MnTiF6 (space group R-3) by r2SCAN meta-GGA (remark: doubtful) → directionally averaged hole effective mass (harmonic mean) 1.929 m0
B8N2AsP3Sb2 (space group C2) by r2SCAN meta-GGA (remark: doubtful) → directionally averaged hole effective mass (harmonic mean) 0.459 m0